According to r²SCAN+rVV10 shifted to the HSE06 gap, (C2H10N2)(C4H2O4) (P-1, no. 2) has a refractive index at long wavelengths of 1.65, an electronic permittivity of 2.71, a refractive index at 589 nm of 1.67, a birefringence at long wavelengths of 0.293, a birefringence at 589 nm of 0.326 and a Abbe number of 37.
At the r²SCAN shifted to the HSE06 gap level, O8P2SmTb (I-4m2, no. 119) shows a refractive index at long wavelengths of 1.74, an electronic permittivity of 3.02, a refractive index at 589 nm of 1.75, a birefringence at long wavelengths of 0.076, a birefringence at 589 nm of 0.079 and a Abbe number of 71.
At the r²SCAN shifted to the HSE06 gap + SOC level, Ca2I6Mg (P-31m, no. 162) shows a refractive index at long wavelengths of 1.98, an electronic permittivity of 3.91, a refractive index at 589 nm of 2.04, a birefringence at long wavelengths of 0.030, a birefringence at 589 nm of 0.036 and a Abbe number of 22.
According to r²SCAN+U shifted to the HSE06 gap, HO4V2 (Pm, no. 6) has a refractive index at long wavelengths of 2.62, an electronic permittivity of 6.84, a refractive index at 589 nm of 3.63, a birefringence at long wavelengths of 0.130, a birefringence at 589 nm of 0.576 and an onset of direct absorption at 1 per μm of 1.89 eV.
At the r²SCAN+rVV10 shifted to the HSE06 gap level, AsLi2NaSe4 (I-42m, no. 121) shows a refractive index at long wavelengths of 2.36, an electronic permittivity of 5.56, a refractive index at 589 nm of 2.57, a birefringence at long wavelengths of 0.095, a birefringence at 589 nm of 0.128 and an onset of direct absorption at 1 per μm of 2.60 eV.
According to r²SCAN shifted to the HSE06 gap, BCa2HN2 (Pnma, no. 62) has a refractive index at long wavelengths of 1.95, an electronic permittivity of 3.81, a refractive index at 589 nm of 2.01, a birefringence at long wavelengths of 0.191, a birefringence at 589 nm of 0.218 and a Abbe number of 24.
At the r²SCAN+rVV10 shifted to the HSE06 gap level, Mg3Sb2 (P-3m1) shows a refractive index at long wavelengths of 3.40, an electronic permittivity of 11.6, a refractive index at 589 nm of 4.40, a birefringence at long wavelengths of 0.196, a birefringence at 589 nm of 0.712 and an onset of direct absorption at 1 per μm of 1.93 eV.
At the r²SCAN shifted to the HSE06 gap level, AsLiMoO6 (P21, no. 4) shows a refractive index at long wavelengths of 1.95, an electronic permittivity of 3.81, a refractive index at 589 nm of 2.00, a birefringence at long wavelengths of 0.107, a birefringence at 589 nm of 0.114 and a Abbe number of 26.
At the r²SCAN shifted to the HSE06 gap level, AuSe2Y (P-421m, no. 113) shows a refractive index at long wavelengths of 3.06, an electronic permittivity of 9.39, a refractive index at 589 nm of 3.47, a birefringence at long wavelengths of 0.209, a birefringence at 589 nm of 0.174 and an onset of direct absorption at 1 per μm of 1.26 eV.
At the r²SCAN+rVV10 shifted to the HSE06 gap level, Br6In2NaSc (R3, no. 146) shows a refractive index at long wavelengths of 2.07, an electronic permittivity of 4.27, a refractive index at 589 nm of 2.17, a birefringence at long wavelengths of 0.038, a birefringence at 589 nm of 0.049 and a Abbe number of 14.
According to r²SCAN+U+rVV10 shifted to the HSE06 gap, Br6Fe2Li (C2/c, no. 15) has a refractive index at long wavelengths of 1.98, an electronic permittivity of 3.92, a birefringence at long wavelengths of 0.176, a birefringence at 589 nm of 1.893, an onset of direct absorption at 1 per μm of 1.96 eV and a calculated onset above band gap of 0.01 eV.
According to r²SCAN+rVV10 shifted to the HSE06 gap, Cl8CsHg2Pu (P-1, no. 2) has a refractive index at long wavelengths of 1.79, an electronic permittivity of 3.20, a refractive index at 589 nm of 1.83, a birefringence at long wavelengths of 0.146, a birefringence at 589 nm of 0.158 and a Abbe number of 27.